Calculated properties

DFT-r2SCAN run on Ir4Rh5Fe4 (I4/m, tetragonal) finished: density of states at the Fermi energy including spin-orbit interaction = 0.90 per eV per atom, E_coh with spin-orbit coupling = 5.50 eV/atom
DFT-r2SCAN run on GaCu2Pd4Sr (R-3m, rhombohedral) finished: absorptive part of the interband relative permittivity at 0.5 eV = 86, absorptive part of the interband relative permittivity at 0.75 eV = 56, absorptive part of the interband relative permittivity at 1 eV = 36, absorptive part of the interband relative permittivity at 1.25 eV = 19, absorptive part of the interband relative permittivity at 1.5 eV = 18, absorptive part of the interband relative permittivity at 2 eV = 13
r²SCAN shifted to the HSE06 gap with spin–orbit coupling run on BiBaSe3 (C2/m, monoclinic) finished: calculated E_onset − Eg = 0.06 eV, direct optical absorption onset E_onset at 10 μm⁻¹ = 1.25 eV, ideal solar cell efficiency η (thickness L = 0.5 μm, direct absorption) = 30.8 %
r²SCAN+U run on Ni3Mn2CrP6O24 (P1, triclinic) finished: dNN(P–O) = 1.49 angstrom, dNN(Cr–O) = 1.82 angstrom, dNN(Ni–O) = 1.90 angstrom, dNN(Mn–O) = 1.96 angstrom
r²SCAN+rVV10 run on CsAg2Sc3Se6 (C2/m) finished: Cs 5p orbital occupancy per atom = 6.0, Cs 5p-band center vs. VBM (occupied states) = -8.72 eV, Ag 4d orbital occupancy per atom = 9.8, Ag 4d-band center vs. VBM (occupied states) = -3.95 eV, Sc 3d orbital occupancy per atom = 1.7, Se 4p orbital occupancy per atom = 4.8
r²SCAN+U run on perovskite sodium iron trifluoride finished: E_f = -2.72 eV/atom
DFT-HSE06 run on MnNaKSe3 (P-1, triclinic) finished: calculated band gap in one spin channel = 3.01 eV
DFT-r2SCAN run on AgNiBaP (P4/nmm, tetragonal) finished: absolute value of the nuclear quadrupole coupling constant of nickel = 3.64 MHz, position of the highest-frequency peak in the nickel NQR spectrum = 1.82 MHz, principal EFG component Vzz at the Ag site = 13.1 ×10²¹ V/m², EFG asymmetry parameter η at the Ag site = 0.00, principal EFG component Vzz at the P site = 0.43 ×10²¹ V/m², EFG asymmetry parameter η at the P site = 0.00
r²SCAN+rVV10 run on CrMnTe4 (P2/m, monoclinic) finished: bulk modulus K = 37 GPa
DFT-r2SCAN run on Mg3Rh2AuIn3 (P-62m) finished: ωp = 4.33 eV, Fermi velocity vF (rms) = 5.71 ×10⁵ m/s, λ × ρ0 = 16.6 ×10⁻¹⁶ Ω m², minimum plasma energy ħω_p = 3.79 eV, highest plasma frequency ωp in any direction = 4.58 eV, ρ × λ (best axis) = 16.0 ×10⁻¹⁶ Ω m²
DFT-r2SCAN run on MgCd2RuO6 (P21/c) finished: Cd 4d orbital occupancy per atom = 9.9, occupied Cd 4d band center relative to the Fermi level = -7.02 eV, Ru 4d orbital occupancy per atom = 5.4, occupied Ru 4d band center relative to the Fermi level = -4.77 eV, O 2p orbital occupancy per atom = 5.1, occupied O 2p band center relative to the Fermi level = -2.91 eV
r²SCAN shifted to the HSE06 gap run on hafnium titanate (HfTiO4) (P2/c, monoclinic) finished: refractive index at 15° from [001] at a wavelength of 589 nm = 2.23, refractive index along the b axis at 589 nm = 2.24, refractive index for 589 nm light polarised at an angle of 22° to the a-axis = 2.37 [measured: HfTiO4 (orthorhombic, Pbcn): refractive index = 2.08 (film, at 550 nm, as deposited, XPS Hf:Ti 0.48:0.52)]
DFT-r2SCAN run on MoV2B6 (P6/mmm, hexagonal) finished: abs. cross section per particle volume (small sphere in water, 400–700 nm) = 18 μm²/μm³, abs. cross section per particle volume (small sphere in water, 700–1350 nm) = 2.7 μm²/μm³
DFT-HSE06 run on CrMnGeF6 (Cc, monoclinic) finished: maximum magnitude of the atomic-sphere moment μ(Mn) = 4.16 μB, maximum magnitude of the atomic-sphere moment μ(Cr) = 3.04 μB
DFT-r2SCAN run on NbIr2Ba3O9 (P6_3/mmc, hexagonal) finished: band gap pressure coefficient = 10.8 meV/GPa, calculated volume deformation potential of the band gap aV = -1.67 eV, calculated volume deformation potential of the minimum direct band gap = -1.76 eV, d ln μ/d ln V of the magnetic moment μ = 0.25, bulk modulus B = 154 GPa
DFT-r2SCAN run on Au12CuPd3 (P4/mmm, tetragonal) finished: principal EFG component Vzz at the Cu site = -0.02 ×10²¹ V/m²